## gaseous AlCl3(OH2), name: aquatrichloroaluminium
ωB97M-V//ωB97X-D3(BJ) results
Cl 3p share of the extra electron's orbital in the fragmented anion: 66 %
O 2p share of the extra electron's orbital in the fragmented anion: 33 %
root-mean-square radius of the extra electron's orbital in the fragmented anion: 2.2 Å